Simulation summary

compound	case	method	remark	initial-state Si 2p binding-energy shift from the perfect crystal (one atom 3.7 Å from the defect's centre) [eV]	initial-state Si 2p binding-energy shift from the perfect crystal (mean over 2 atoms 4.0 Å from the defect's centre) [eV]	initial-state Si 2p binding-energy shift from the perfect crystal (one atom 4.1 Å from the defect's centre) [eV]	initial-state Si 2p binding-energy shift from the perfect crystal (mean over 2 atoms 4.4 Å from the defect's centre) [eV]	initial-state Si 2p binding-energy shift from the perfect crystal (mean over 2 atoms 4.7 Å from the defect's centre) [eV]
Si	complex formed by In at a substitutional site and a C interstitial defect (In_Si–C_i), q = -1	r2SCAN meta-GGA	such values missed their lab check; one k-point can split like atoms by about 0.3 eV; the frozen core may make Si's shifts 10 to 20% too large	-0.50	-0.43	-0.36	-0.27	-0.46